DFT results

## ZrCu2Sn(10-10) surface [P6_3/mmc], 3.7 Å film
HSE06 results
computed bandgap: 0.0 eV

## tetragonal molybdenum digermanide, arsenic substitutional on germanium, 1 in 18
GAM results
DOS within ~0.4 eV of E_F: 0.247 states/eV per atom

## ordered Hf0.5Ti1.5Al [P-3m1], zirconium substitutional on titanium (14-fold site), 16.7% Zr
optB88-vdW results
DOS within ~0.4 eV of E_F: 0.988 states/eV per atom

## WSiC2(11-20) surface [R3m], 7.7 Å film
PBEsol results
electron work function: 4.7 eV

## SnSi6C2Ge5 [R3m]
r2SCAN results
DOS within ~0.4 eV of E_F: 0.054 states/eV per atom

## Li3TaO4 [P2/c], neutral Li vacancy (site 4 of 6), 48-atom cell
LDA results
cell spin magnetic moment: 1.007 μB
largest local spin magnetic moment μ_spin: 0.278 μB

## Lu5Tl3 [P6_3/mcm], neutral thallium on the lutetium site (8-fold site), 32-atom cell
PBEsol results
DOS within ~0.4 eV of E_F: 0.942 states/eV per atom

## Rb2ZnAsH(010) surface [P2_1/m], 8.4 Å film
HSE06 results
VBM depth below vacuum: 2.7 eV

## MgAg2In(110) surface [Fm-3m], 4.7 Å film
r2SCAN results
remark: doubtful
DOS within ~0.2 eV of E_F: 0.349 states/eV per atom

## Ti3Mo3Ge2Si(10-10) surface [P-62m], 18.1 Å film
r2SCAN+SOC results
remark: doubtful: it includes the strain energy of another functional's geometry
surface energy σ: 2.2 J m-2

## HfSnSe4 [P21/m], sheet, 1 layer
HSE06+D3 results
EA: 5.0 eV

## TiCrC [P-62m], germanium substitutional on carbon (9-fold site), 1 in 9
PBEsol results
DOS within ~0.4 eV of E_F: 0.777 states/eV per atom
DOS spin polarization near E_F: -9.90 %
cell spin magnetic moment: 5.43 μB
largest local spin magnetic moment μ_spin: 0.670 μB